Task: estimate the DFT (PBEsol) result for ScNbO4 (scandium niobate) in P2_12_12.
Answer: formation energy -3.11 eV atom⁻¹

Task: estimate the vdW-DF3-opt1 result for NbGeO4 in Cmmm (superlattice period 1 + 1).
Answer: computed electronic band gap 0.00 eV

Q: What does DFT (r2SCAN) give for LaRhBN in P4/nmm?
A: The density of states within about 0.4 eV of the Fermi energy is 0.199 states/eV per atom.

Q: What does DFT (r2SCAN) give for ordered Ba0.5Sr0.5AuP in Pmm2 (superlattice period 2 + 2)?
A: The computed electronic band gap is 0.00 eV.